Computed values

Within r2SCAN, the recoil ejection of Cl from the surface of slab of Si(100)-(2×1) with each dimer atom capped by one H and 1.7 caps per nm² subsequently exchanged for Cl (topmost Cl, bonded to 1 surface Si atom, initial velocity along the outward normal, 1.18 nm² supercell, T = 0 K) (remark: Bader's method divides the host's own bonds unreliably) is found to have an average Bader charge on the bonded Si neighbours prior to recoil of 0.62 e.